| formula | symmetry | system | theory | remark | result |
|---|---|---|---|---|---|
| (001)-oriented Ag3 Au2 Mg2 surface | C2/m | 12.9 Å film | AM05 | doubtful: it includes the strain energy of another functional's geometry | surface energy 1.35 J/m2 |
| Mn4 Sn1 Ti1 | F-43m | neutral Ti_Mn defect, 24-atom cell | PBEsol | - | density of states within about 0.4 eV of the Fermi level 1.151 states/eV per atom; spin polarisation near the Fermi level 24.05 %; net spin moment of the cell 7.875 μB; largest spin moment on one atom 0.841 μB |
| Cd5 Se6 Te2 Zn3 | R3m | - | r2SCAN | - | calculated widest gap near the Fermi level 0.220 eV; calculated gap between filled and empty levels 0.220 eV |
| 1T-titanium(IV) telluride | - | Bi_Te defect, 1 in 18 | PET-OMat-S (machine-learned potential) | doubtful: it includes the strain energy of another functional's geometry | substitution energy 1.27 eV |
| Bi1 Rh4 Sb3 Sr2 | C222 | neutral V_Rh defect (site 2 of 3), 30-atom cell, from the pure elements | r2SCAN+SOC | doubtful: it includes the strain energy of another functional's geometry | formation energy 0.66 eV |
| Cs4 O4 Ru1 | - | (010)-oriented film, about 13 Å thick (on the ordered crystal's own axes), with S for the outermost O | PBEsol | - | calculated band gap 0.00 eV |
| CdHgTe2 | P3m1 | In substituting for Cd (site 3 of 3), 1 in 9 | PBEsol | doubtful | substitution energy 0.52 eV |
| (110)-oriented Au1 C1 Zr3 surface | Cmcm | 12.9 Å film | r2SCAN+SOC | - | calculated band gap 0.00 eV |